DFT results

When Ag2CdZnF8 (P-1, no. 2) is calculated with r2SCAN shifted to the HSE06 gap, the refractive index at long wavelengths is 1.74, the electronic permittivity is 3.03, the refractive index at 589 nm is 1.85, the birefringence at long wavelengths is 0.271, the birefringence at 589 nm is 0.398 and the Abbe number is 5.5.

We ran r²SCAN on BaNiSn3 (I4mm, no. 107) and found that its quadrupole coupling size (Ni) is 7.52 MHz and its highest NQR line (Ni) is 3.76 MHz.

We ran r²SCAN on Ti4TaPt5 (P4/mmm) and found that its volume is 15.5 Å³/atom.

When Pd7InSn2 (I4/mmm, no. 139) is calculated with r²SCAN, the shear modulus is 35.1 GPa, the Young's modulus is 97.2 GPa, the Poisson ratio is 0.38, the density is 10.2 g/cm³, the hydrostatic bulk modulus is 139 GPa and the universal anisotropy index is 1.2.

We ran r2SCAN+rVV10 on MnHfSe3 (Ama2, no. 40) and found that its energy above hull is 92 meV/atom, its cohesive energy is 4.86 eV/atom, its density is 6.54 g/cm³ and its formation energy with spin-orbit coupling is -1.205 eV/atom.

We ran r²SCAN on Sc3RhO (I4/mcm, no. 140) and found that its resistivity times mean free path along worst axis is 16.8 ×10⁻¹⁶ Ω m² and its spin polarisation of current is 3 %.

We ran r²SCAN on the 193Ir Mössbauer spectrum of Ca3Ir2Ga3 (Pnma, no. 62) and found that its isomer shift against Ir metal (Ir) is 0.79 mm/s.

We ran HSE06 on KRuO3 (R-3, no. 148) and found that its calculated band gap is 2.20 eV.

When RhPt2Cu (Cmmm, no. 65) is calculated with r²SCAN, the plasma frequency is 7.36 eV, the rms Fermi velocity is 6.04 ×10⁵ m/s, the resistivity times mean free path is 5.74 ×10⁻¹⁶ Ω m², the lowest plasma frequency is 6.81 eV, the highest plasma frequency is 8.13 eV and the resistivity times mean free path along best axis is 4.85 ×10⁻¹⁶ Ω m².

We ran r²SCAN on ordered PdIn0.25Al0.75 (R3, no. 146) and found that its quadrupole coupling size (Al) is 7.06 MHz and its highest NQR line (Al) is 2.09 MHz.

When La2Pd3P (Fmmm, no. 69) is calculated with r²SCAN, the colour CIELAB (L*) is 73, the colour CIELAB (a*) is 2, the colour CIELAB (b*) is 1 and the colour CIELAB (C*) is 2.

We ran r2SCAN+rVV10 on NaAgBiCl5 (C2/c, no. 15) and found that its band centre from the valence band top (filled shells, Cl 3p) is -2.27 eV.

We ran r²SCAN on CoNi4Al5 (P4/mmm, no. 123) and found that its site moments (Co) is 0.72 μB.

We ran r²SCAN on TiCrPt6 (P4/mmm, no. 123) and found that its energy of formation is -0.65 eV/atom.

When Pd5Pt (Cmmm, no. 65) is calculated with r²SCAN, the interband ε2 (0.5 eV) is 78, the interband ε2 (0.75 eV) is 56, the interband ε2 (1 eV) is 44, the interband ε2 (1.25 eV) is 36, the interband ε2 (1.5 eV) is 30 and the interband ε2 (2 eV) is 18.

When NH4BPO4F (P2_13, no. 198) is calculated with HSE06, the calculated least direct gap is 7.86 eV and the calculated band gap with spin-orbit coupling is 7.81 eV.

We ran r2SCAN+rVV10 on CsPbTmBr6 (P312) and found that its hole mass (in the ab plane) is 5.5 m_e and its hole mass (along c) is 13 m_e.

We ran HSE06 on lutetium oxyfluoride (P2_1/c, no. 14) and found that its calculated band gap is 6.44 eV.

We ran r²SCAN on Pd5Cu6Au (Cmmm, no. 65) and found that its states at the Fermi level per eV per atom of its element (Pd 4d) is 0.17, its states at the Fermi level per eV per atom of its element (Cu 3d) is 0.13 and its states at the Fermi level per eV per atom of its element (Au 5d) is 0.035.

We ran r²SCAN on Fe5NiRh2 (I4/mmm, no. 139) and found that its bulk modulus is 198 GPa.

We ran r2SCAN+rVV10 on BaAu2Te2 (I4_1/amd, no. 141) and found that its electron mass (in the ab plane) is 0.43 m_e and its electron mass (along c) is 0.21 m_e.

When La2MnScS5 (Cmc2_1, no. 36) is calculated with r²SCAN, the field gradient Vzz (Mn) is 5.92 ×10²¹ V/m², the field gradient's asymmetry (Mn) is 0.22, the quadrupole coupling size (Mn) is 47.2 MHz, the highest NQR line (Mn) is 14.0 MHz, the field gradient Vzz (Sc) is -1.12 ×10²¹ V/m² and the field gradient's asymmetry (Sc) is 0.48.

When Na4In3AlS8 (R-3m, no. 166) is calculated with r2SCAN + spin-orbit coupling, the r2SCAN gap with the coupling is 2.24 eV.

When LiY2IrO6 (P2_1/c, no. 14) is calculated with r²SCAN, the largest spin moment within a sphere is 0.80 μB and the best other order less best altermagnet is -18 meV per magnetic atom.